Calculated properties

formula	space group	theory	net spin moment [μB per atom]
Co₂Ni₃Cu	P3̄m1	r²SCAN	0.9
ZnMn4S8	R-3m	r²SCAN	0.3
Y₄RuIr₃	P4/mmm	r²SCAN	0.0
C₇H₄CoO₂S	C2/c	r2SCAN+rVV10	0.0
CuFeCl5	P-1	r2SCAN+U+rVV10	0.0
NiRhIr₂	C2/m	r²SCAN	0.3
LaMnAs2	P4/nmm	r²SCAN	0.0
K2Fe(SO4)F3	Pbcn	r2SCAN+U	0.0
ZnPdScO₄	C2/c	r²SCAN	0.0
La₈CoNiIr₂	Cmmm	r²SCAN	0.0
MoFe₂Rh₅	I4/mmm	r²SCAN	0.0
Rb₂CuFeSe₄	Fddd	r2SCAN+rVV10	0.4
CsNpVO6	Imma	r²SCAN	0.0
La₂CuTiS₅	Cmc2₁	r²SCAN	0.0
Tl₄La₃CeS₈	R3̄m	r2SCAN+rVV10	0.1
K2V3O8	P4bm	r2SCAN+U	0.1